hexagonal La2O3, Y–Zr complex (Y_{La}–Zr_{La}), charge 0, spin 1/2, about Cs symmetry, nucleus: La with 7 O at 2.34 to 2.77 Å, 6.46 Å from the atom with the most spin, mean of 2 alike by r2SCAN on HSE06 geometries (remark: this charge is never the stable one; the isotropic part lacks core polarization) -> isotropic hyperfine constant a_iso of ¹³⁹La 15.4 MHz, ¹³⁹La dipolar hyperfine term A_dip (A∥ = A_iso + 2A_dip) -0.33 MHz